DFT results

According to GGA-PBE, LaPb2TaO6 in C2/m, No. 12 (-3% biaxial strain in the (001) plane) has a directionally averaged hole effective mass (harmonic mean) of 0.838 m_0.